r²SCAN+rVV10 run on bare (0001)-oriented ruthenium surface, surface Ru atom (bonded to 9 Ru, and to S of the adsorbate; 0.1 Å above the adsorbate-free surface's top heavy atom) beside intact adsorbed COS, coverage 0.99 × 10¹⁴ cm⁻² (remark: at best metastable, as a reacted form is lower) finished: min. Ru-Ru bond distance = 2.62 angstrom, longest Ru–Ru bond = 2.73 angstrom, interatomic distance of the Ru-S bond (substrate to adsorbate) = 2.41 angstrom